DFT results

With GGA-PBEsol, we obtain for Co5Ti3 [#65] (under uniaxial strain of -0.5% in the [001] direction) an a-axis length of 6.428 angstrom, a cell length b of 7.634 angstrom, a lattice parameter c of 3.842 angstrom, a ρ of 7.720 g/cm^3, a mean nearest-neighbour distance of 2.433 angstrom and a shortest bond length from Co to its first coordination sphere of 2.377 angstrom.

With r²SCAN, we obtain for MoNb2O6 [#143] a theoretical bandgap energy of 0.0 eV.